Calculations on the band of the Zn-C stretch of CH3 bonded to Zn (one mode per cell) at the reacting site after the step Zn(CH3)2(g) + H* → ZnCH3* + CH4(g) (at a surface P atom; with one H on each dimer) on H-terminated In0.5Ga0.5P(001) with 2×2 periodicity (1.3 nm² supercell) with r2SCAN+rVV10 (remark: not checked against measurements; the product may have lower forms) yield an infrared intensity per cell for polarization perpendicular to the surface of 15 km/mol.
With r2SCAN, we obtain for a Zn atom (neighbours O at 1.92, 1.97, 1.97 and 2.14 Å; nearest metal Zn at 2.98 Å) in amorphous In-Ga-Zn oxide (In:Ga:Zn = 3:2:1) (defect-free, quenched sample 3) (remark: not checked against measurements; a learned potential made the glass) an initial-state contribution to the Zn 1s binding energy shift from the average over Zn atoms in the defect-free film of -0.10 eV.
Calculations on the band of the N-C stretch of CH2 bonded to C and N (2 modes per cell) at the reacting site after the step Hf(NEtMe)4 → Hf(NEtMe)3* + NEtMe* on clean germanium (100) surface with p(2×2) dimer buckling (1.3 nm² supercell) with r2SCAN+rVV10 (remark: the product may have lower forms) yield an intensity-weighted ⟨ν̃_harm⟩ of 844 cm⁻¹ and a vibrational wavenumber in the harmonic approximation with hydrogen exchanged for deuterium of 722 cm⁻¹.
With HSE06, we obtain for a substitutional strontium impurity at the hafnium site in polar orthorhombic HfO2 in Pca2_1 (charge -1, spin 1/2, about C1 symmetry, nucleus: Sr with 8 O at 2.32 to 3.04 Å, part of the defect, 2.33 Å from the atom with the most spin) (remark: this charge is never the stable one; the electron may be partly the host's own; the isotropic part lacks core polarization) a ⁸⁷Sr hyperfine principal value A1 (ordered by increasing magnitude) of -12.0 MHz, a ⁸⁷Sr principal hyperfine coupling constant of intermediate magnitude of -12.0 MHz and a strontium-87 hyperfine tensor eigenvalue with the largest absolute value of -33.2 MHz.